Calculated properties

At the HSE06 level, a (010) film of VMo2 (about 11 Å thick ({110} on the underlying cubic axes)) shows a work function of 4.64 eV. According to mBEEF, the (100) face of BaPd₂InAl in P4/nmm (4.6 Å film) has a work function of 2.32 eV.